When a single adsorbed gold atom on (110)-oriented tantalum strained 3% in biaxial tension is calculated with r²SCAN+rVV10 (remark: not checked against measurements; the program warned about an electronic state), the activation energy for adatom hopping along the easiest direction is 0.411 eV.